Simulation summary

A (001)-oriented surface of Ba₄InO in I4₁/a (9.0 Å film) was studied in r2SCAN, where its calculated energy gap equals 0.0 eV.

A neutral vacancy on the strontium sublattice in SrAl in Cmcm (32-atom cell, Al-rich) was studied in PBEsol, where its defect formation enthalpy ΔHf equals 0.9 eV.

The (100) surface of KAuCl2 in C2/m (4.1 Å film) was studied in HISS+SOC, where its ionization potential (IP) equals 7.2 eV.

Within r2SCAN, a (100)-oriented surface of WMo₂Al₈ in C2/m (4.5 Å film) is found to have a density of states within about 0.2 eV of the Fermi energy of 0.471 states/eV per atom.